Computed values

| compound | space group | method | remark | formation energy [eV per atom] |
|---|---|---|---|---|
| Mo3Co | Pm-3n | DFT (PBEsol) | - | 0.06 |
| Ti$_3$WRu$_4$ | R$\bar{3}$m | DFT (r2SCAN) | - | -0.55 |
| Ti$_3$MoIr$_2$ | Cmmm | N12 | doubtful: it includes the strain energy of another functional's geometry | -0.71 |
| PdNiSn$_4$ | P4/mmm | MACE-MPA-0 (machine-learned potential) | - | -0.27 |